Simulation summary

Formula & Symmetry & Case & Method & Remark & Result \\
\hline
VBaO$_2$H & P4/mmm & neutral Ba monovacancy, 30-atom cell, chemical potentials of the pure elements & r2SCAN & - & formation energy 4.9 eV \\
Sn$_6$Fe$_4$Y & - & thin (001)-oriented layer, slab thickness of about 9 Å, indexed in the ordered cell, Sn atoms nearest the surface replaced with Si & PBEsol & - & mean distance to the nearest neighbour 2.481 Å; height between the outermost atoms 8.391 Å; distance from a replaced site to the nearest atom of the rest of the film 2.347 Å \\
GaPd$_{14}$Cr & P4/mmm & neutral Pd monovacancy (site 3 of 5), 32-atom cell, chemical potentials of the pure elements & PBEsol & - & formation energy 1.7 eV \\
(010) FeSb$_2$ surface & Pnnm & 12.9 Å thick & PBEsol & doubtful & density of states within about 0.2 eV of the Fermi level 0.742 states/eV per atom; spin polarisation near the Fermi level -16.38 %; largest spin moment on one atom 1.702 μB \\
Sn$_2$CuAu & P$\bar{1}$ & substitutional As impurity at the Sn site (site 3 of 3), substituted fraction x = 1/12 & r2SCAN & - & lattice constant a 4.258 Å; lattice constant b 5.257 Å; lattice constant c 11.20 Å; mean distance from the doped site to its 6 nearest neighbours 2.706 Å; change in volume per atom -0.855 % \\
(110) ZnLi$_2$GeO$_4$ surface & Pmn2$_1$ & 8.2 Å thick & rigid-ion Morse (force field) & - & surface energy 0.9 J/m2 \\
TaTiCrC$_3$ & Cm & - & HSEsol & - & density of states within about 0.4 eV of the Fermi level 0.110 states/eV per atom; largest spin moment on one atom 2.034 μB \\
NbNiSi & P4/nmm & (100) surface, 3.5 Å film & r2SCAN+rVV10 & - & surface energy 2.9 J/m2 \\
VNb$_2$Ta$_3$N$_3$ & Cm & - & PBEsol & - & volume 13 Å³/atom \\
HfNiAs$_2$ & Pnma & - & PBEsol & - & formation energy -0.7 eV/atom \\
Sn$_6$Ag$_{12}$Au & R$\bar{3}$ & - & HISS & - & density of states within about 0.4 eV of the Fermi level 0.239 states/eV per atom \\
Rb2HgGeSe4 & I-4 & (100) surface, 15.5 Å film & N12-SX & - & computed smallest direct gap 2.202 eV \\
Sc5PtNi4 & P4/mmm & - & r2SCAN+rVV10 & - & formation energy -0.6 eV/atom \\
(100) Cu$_3$Pt$_4$W surface & I4/mmm & 7.8 Å thick & PBEsol & - & density of states within about 0.2 eV of the Fermi level 0.737 states/eV per atom \\
AcMoGeO6 & P312 & neutral Ge interstitial, 27-atom cell & PBEsol & doubtful & largest shift of a host atom 0.612 Å \\
InCuAuHf & - & thin (110)-oriented layer, about 9 Å thick, with silver in place of the outermost copper & vdW-DF3-opt1 & - & work function 4.8 eV \\
Ga$_4$CoCa & Pmma & neutral Co monovacancy, 24 atoms/cell & r2SCAN & - & mean outward shift of the defect site's first shell of neighbours -0.006 Å; largest shift of a host atom 0.270 Å \\
Y$_3$Mg$_8$Ca & P3m1 & neutral Y monovacancy (next to 3 Ca, 12 Mg and 1 Y), 36-atom cell, chemical potentials of the pure elements & HSE06 & doubtful: it includes the strain energy of another functional's geometry & formation energy 1.6 eV \\
(11$\bar{2}$0) BiSnIn surface & P3m1 & 5.1 Å thick & HSE06 & doubtful: it includes the strain energy of another functional's geometry & surface energy 0.3 J/m2 \\
Al$_3$In$_3$P$_4$As$_2$ & P3m1 & neutral P monovacancy (site 2 of 4), 36 atoms/cell & DD-PBE0 & doubtful: a hybrid seldom loses a moment, so this one has probably kept a false state from its start & computed widest gap near the Fermi level 0.504 eV; computed gap between filled and empty levels 0.000 eV; net spin moment of the cell 0.000 μB; largest spin moment on one atom 0.000 μB \\
Cu$_2$YCa$_2$ & P4/mbm & neutral interstitial O atom, 30 atoms/cell & r2SCAN+D3(BJ)-ATM & - & density of states within about 0.4 eV of the Fermi level 0.639 states/eV per atom \\
Pt$_8$CaSrB$_2$ & P$\bar{3}$1m & neutral Pt monovacancy (6-fold site), 36 atoms/cell & r2SCAN & - & density of states within about 0.4 eV of the Fermi level 0.455 states/eV per atom \\
VSe$_2$ & - & substitutional I impurity at the Se site in a sheet, x_I = 4.17% & PBEsol & doubtful: the moment doesn't fit the electron count, so bands are partly filled on this k-mesh & density of states within about 0.4 eV of the Fermi level 0.456 states/eV per atom; spin polarisation near the Fermi level -17.48 %; net spin moment of the cell 10.75 μB; largest spin moment on one atom 0.835 μB \\
(010) Pt$_2$TiZrSi$_2$ surface & Pmc2$_1$ & 22.3 Å thick & MACE-MPA-0 (machine-learned potential) & - & surface energy 2.0 J/m2 \\
Y2ScNiCu2Al3 & Amm2 & Cd substituting for Cu, 1 in 8 & HISS & - & density of states within about 0.4 eV of the Fermi level 0.495 states/eV per atom \\
PtCa$_2$Ge$_2$ & C2/m & neutral Ge-on-Pt antisite, 30 atoms/cell & HISS & - & density of states within about 0.4 eV of the Fermi level 0.266 states/eV per atom \\
Sc$_5$Ge$_3$ & Fmmm & neutral Ge monovacancy (9-fold site), 32 atoms/cell & HSE06 & - & density of states within about 0.4 eV of the Fermi level 0.745 states/eV per atom \\
Ni$_2$KTeSe & Cmcm & - & MS1 & - & computed band gap 0.0 eV \\
Zr$_3$GeO$_8$ & I$\bar{4}$2m & substitutional Re impurity at the Zr site (4-fold site), x_Re = 16.7% & PBEsol & doubtful: differences from other cells or methods may come from unequal k-meshes, smearings or other settings & largest spin moment on one atom 1.545 μB \\
Zr2Nb2BiSb & Cmcm & - & r2SCAN & - & density 8.867 g/cm³; mean distance to the nearest neighbour 2.953 Å; lattice constant a 5.910 Å; lattice constant b 15.01 Å; lattice constant c 5.904 Å; mean distance from Sb to its 9 nearest neighbours 2.959 Å \\
SnPtSe4 & C2/m & - & HSE06 & - & computed smallest direct gap 1.549 eV \\
CoO$_8$Cl$_2$ & R$\bar{3}$ & - & LDA & - & largest spin moment on one atom 2.545 μB \\